Calculated properties

Compound, Space group, Case, Method, Result
PtPdGeSi, Pmc2_1, "neutral platinum vacancy, relative to the pure elements, supercell of 32 atoms", PBE, energy of formation 1.39 eV
(100)-oriented orthorhombic iron diselenide surface, -, 7.1 Å thick film, MACE-MPA-0 (machine-learned potential), surface energy γ 1.16 J/m²
(100)-oriented ordered In0.5Al0.5P surface, Pmn2_1, 8.0 Å thick film, PBE, EA 3.71 eV
ordered Hf0.5Zr0.5SnSe4, C2, -, PBEsol, ρ 5.227 g/cm3; avg. NN distance r_NN 2.530 Å; length of lattice vector a 8.154 Å; b 10.88 Å; unit-cell edge length c 8.156 Å; conventional-cell β 90.01 °